AgRuTeO6 (P-31c, No. 163) by DFT-r2SCAN → vibrational contribution to the free energy at 50 K 67 meV atom⁻¹, vibrational contribution to the free energy at 100 K 65 meV atom⁻¹, vibrational contribution to the free energy at 200 K 54 meV atom⁻¹, vibrational contribution to the free energy at 298 K 37 meV atom⁻¹, vibrational contribution to the free energy at 600 K -53 meV atom⁻¹, vibrational contribution to the free energy at 1000 K -227 meV atom⁻¹
Ba3Mn2V4O14F2 (C2/m) by r2SCAN+U → vibrational contribution to the free energy at 50 K 65 meV atom⁻¹, vibrational contribution to the free energy at 100 K 62 meV atom⁻¹, vibrational contribution to the free energy at 200 K 50 meV atom⁻¹, vibrational contribution to the free energy at 298 K 30 meV atom⁻¹, vibrational contribution to the free energy at 600 K -67 meV atom⁻¹, vibrational contribution to the free energy at 1000 K -252 meV atom⁻¹
Cu2MnSiS4 (I-42m, No. 121) by DFT-r2SCAN → vibrational contribution to the free energy at 50 K 43 meV atom⁻¹, vibrational contribution to the free energy at 100 K 40 meV atom⁻¹, vibrational contribution to the free energy at 200 K 25 meV atom⁻¹, vibrational contribution to the free energy at 298 K 0.0 meV atom⁻¹, vibrational contribution to the free energy at 600 K -117 meV atom⁻¹, vibrational contribution to the free energy at 1000 K -331 meV atom⁻¹
CuS2 (Pnnm, No. 58) by DFT-r2SCAN → vibrational contribution to the free energy at 50 K 38 meV atom⁻¹, vibrational contribution to the free energy at 100 K 35 meV atom⁻¹, vibrational contribution to the free energy at 200 K 18 meV atom⁻¹, vibrational contribution to the free energy at 298 K -8 meV atom⁻¹, vibrational contribution to the free energy at 600 K -131 meV atom⁻¹, vibrational contribution to the free energy at 1000 K -353 meV atom⁻¹